Calculated properties

Task: estimate the harmonic transition-state theory on r2SCAN+rVV10//rev-vdW-DF2 result for the reaction Ru(cyclo[C(CH2CH3)CCHCHCH])* → Ru* + cyclo[C(CH2CH3)CCHCHCH]* on Ru(10-15) (remark: the same calculation in rev-vdW-DF2 missed its lab check on barriers; an adsorbate's ring lies on the surface, and has nearly left its metal; no saddle, and the path may rise further).
Answer: log10 of the forward rate constant in s⁻¹ (200 °C) 3.9, log10 of the forward rate constant in s⁻¹ (300 °C) 5.5 and log10 of the forward rate constant in s⁻¹ (400 °C) 6.6

Task: estimate the harmonic transition-state theory on r2SCAN+rVV10//rev-vdW-DF2 result for the reaction cyclo[C(CHCH2)CHCHCHCH]* → cyclo[C(CHCH)CHCHCHCH]* + H* on Al-terminated Ni2Al3(10-11) (remark: the same calculation in rev-vdW-DF2 missed its lab check on barriers).
Answer: log10 of the forward rate constant in s⁻¹ (200 °C) -4.6, log10 of the forward rate constant in s⁻¹ (300 °C) -1.4, log10 of the forward rate constant in s⁻¹ (400 °C) 0.8 and log10 of the backward rate constant in s⁻¹ (300 °C, per site at unit coverages) -0.3